Calculated properties

DFT-r2SCAN gives Mg4IrPt2 in R-3m, #166 a heat of formation of -0.62 eV/atom.
DFT-r2SCAN gives TmAgPb in P-62m, #189 a single-crystal elastic constant C11 of 116 GPa, a single-crystal elastic constant C12 of 47.4 GPa, a single-crystal elastic constant C13 of 61.6 GPa, a single-crystal elastic constant C33 of 115 GPa and a single-crystal elastic constant C44 of 43.1 GPa.
DFT-r2SCAN gives TaNbVRu in P4mm, #99 an optical dielectric constant (real part, 633 nm) of 0.03 and an imaginary permittivity ε″ at 633 nm of 25.
r2SCAN+rVV10 predicts that C16H12N2O2 in P-1, #2 has a minimum C–H interatomic distance of 1.08 Å, a minimum C–O interatomic distance of 1.24 Å, a distance between nearest carbon atoms of 1.36 Å and a minimum C–N interatomic distance of 1.37 Å.
r2SCAN+rVV10 gives C12H12Cl2N2Pt in C2/c, #15 a zz component of the N electric-field-gradient tensor in its principal axis system of -2.95 ×10²¹ V/m², a nitrogen electric field gradient (EFG) asymmetry parameter of 0.30, a N quadrupolar coupling constant C_Q (absolute value) of 1.46 MHz, a max. NQR freq. (N) of 1.20 MHz, a zz component of the Cl electric-field-gradient tensor in its principal axis system of 20.0 ×10²¹ V/m² and a chlorine electric field gradient (EFG) asymmetry parameter of 0.14.
r2SCAN+rVV10 predicts that Tl2AgBrCl2 in Cmcm, #63 has a calculated minimum direct band gap of 2.63 eV and a calculated E_g (with SOC) of 2.21 eV.
DFT-r2SCAN predicts that Y2RuPt3Ge4 in P-4m2, #115 has a ρλ along the worst axis of 70.2 ×10⁻¹⁶ Ω m².
r2SCAN+rVV10 shifted to the HSE06 gap gives Rb2MgGeBr6 in Fm-3m an absorption threshold for vertical transitions at α = 10 μm⁻¹ of 3.68 eV, a direct absorption coefficient at 589 nm of 0.00 per μm and an ideal solar cell efficiency for a 0.5 μm thick absorber with direct absorption only of 0.8 %.
r2SCAN shifted to the HSE06 gap gives Ta9O21(AsO4) in I-4, #82 an absorption threshold for vertical transitions at α = 1 μm⁻¹ of 4.91 eV, a calculated onset energy in excess of the band gap E_g of 0.54 eV, an absorption threshold for vertical transitions at α = 10 μm⁻¹ of 5.24 eV, a direct absorption coefficient at 589 nm of 0.00 per μm and an ideal solar cell efficiency for a 0.5 μm thick absorber with direct absorption only of 0.0 %.
DFT-r2SCAN gives Sc2Mo4Zn3C3 in C2/c an average atomic basin volume of scandium from Bader analysis of 10.9 Å3, an average atomic basin volume of molybdenum from Bader analysis of 14.9 Å3, an average atomic basin volume of zinc from Bader analysis of 17.9 Å3 and an average atomic basin volume of carbon from Bader analysis of 10.6 Å3.
DFT-r2SCAN predicts that NiInGe in F-43m, #216 has a density of electronic states at ε_F of 0.35 per eV per atom.
DFT-r2SCAN gives Li2CePrO2Se2 in P4mm, #99 an effective mass of conduction electrons within the a–b plane of 3.6 m_e.